First-principles data

When an O atom (bonded to 2 In and 2 Zn; 3.92 Å from the defect) at interstitial H (charge +1; as a hydroxyl; nearest metals Zn at 2.5 Å, In at 2.6 Å, In at 2.7 Å, Zn at 2.9 Å and In at 3.1 Å) in amorphous phase of In-Ga-Zn-O with 2:1:2 cation stoichiometry is calculated with LAK on r2SCAN geometries (remark: such values missed their lab check; a learned potential made the glass), the oxygen-17 quadrupolar coupling C_Q is 2.92 MHz. We ran HSE06 ΔSCF on r2SCAN+rVV10 geometries on a C atom (in C4H11N2Zr; bonded to 3 H and N; one of 3 alike) of the adsorbed product of the step O-Zr(NMe2)3* → O-Zr(NMe2)(NMeCH2)* + HNMe2 (earlier: Zr(NMe2)4 binds at O-H and loses NMe2 as HNMe2) on ZrO2(-111) (monoclinic, hydroxylated, bridging OH at 4.5 nm⁻²) (coverage 0.75 per nm²) (remark: its lab check passed, but had no case like this; the product may have lower forms) and found that its C 1s core-level binding energy (CLBE, from the surface's pre-adsorption vacuum level, aligned to one measured peak) is 290.14 eV. When H interstitial in amorphous InGaZnO4 (cooling rate 3 K/ps) (168-atom sample no. 6) is calculated with DD-PBE0 + transition-state theory with r2SCAN prefactors (remark: a learned potential made the glass; the activation energy is too high, to judge by measurements), the common logarithm of the defect's diffusion coefficient in cm² s⁻¹, charge state +1, 100 °C is -19.5, the common logarithm of the defect's diffusion coefficient in cm² s⁻¹, charge state +1, 200 °C is -15.7, the common logarithm of the defect's diffusion coefficient in cm² s⁻¹, charge state +1, 300 °C is -13.2 and the common logarithm of the defect's diffusion coefficient in cm² s⁻¹, charge state +1, 400 °C is -11.5. We ran HISS on a copper-on-indium substitution (Cu_{In}) in cubic indium phosphide (No. 216) (net spin 1 μB at charge -1 and 0 μB at charge -2) (remark: this method missed its lab check) and found that its transition level ε(2-/-) measured from the VBM is 0.78 eV and its transition level ε(2-/-) measured down from the CBM is 0.95 eV. When a V monomer on Rh(111) is calculated with r2SCAN+rVV10 (remark: this method missed its lab check on metal adatoms; the slab's magnetism may be an artefact), the E_ads (vs. isolated atom, negative = bound) is -4.942 eV. We ran RPBE on rescaled r2SCAN geometries on a pair of H atoms occupying interstitial sites in molybdenum (No. 229) (108-site supercell) (remark: not checked against measurements; only an order of magnitude, with no vibrational entropy) and found that its log₁₀ K_pair at 100 °C (dilute-limit equilibrium ratio of pair concentration to the product of isolated-solute concentrations, all per host atom) is 0.3 and its log₁₀ K_pair at 400 °C (dilute-limit equilibrium ratio of pair concentration to the product of isolated-solute concentrations, all per host atom) is 0.2. When N on O's site next to a vacancy of O in rhombohedral LaAlO3 (R-3c) (in its lowest form at each charge) is calculated with DD-r2SCAN (remark: rough, as the host's stress is far from linear; not checked against measurements), the pressure coefficient of the (0/-1) transition level relative to the valence band maximum is 1 meV/GPa and the linear pressure coefficient of E_CBM − ε(0/-1) is -9 meV/GPa. When the metal atom (of those within 4 Å) whose 1s level changes most at an O vacancy (charge +2) in amorphous phase of In-Ga-Zn-O with 3:2:1 cation stoichiometry is calculated with HSE06 on r2SCAN geometries (remark: such values missed their lab check, which had only other elements; a learned potential made the glass; some sites aren't minima in HSE06; some sites include a lasting rearrangement of the glass), the mean abs(C_Q) of ¹¹⁵In over 18 sites where the atom is In is 277 MHz, the smallest ¹¹⁵In NMR quadrupolar coupling magnitude C_Q among 18 sites where the atom in question is indium is 193 MHz, the upper end of the range of ¹¹⁵In C_Q magnitudes at 18 indium sites is 366 MHz and the SD (1σ) of abs(C_Q) for ¹¹⁵In over 18 In sites is 52 MHz.